rev-vdW-DF2 predicts that Nb substituting for one Si atom at a depth of 2.5 Å in Si-terminated tetragonal MoSi₂(112) (remark: this method missed its lab check on pure metals) has an E_sub (Nb replacing Si, solid Nb and Si as references) of 1.27 eV and an energy of the impurity at this site relative to the same kind of site 4.4 Å deep (negative means more stable here) of -0.28 eV.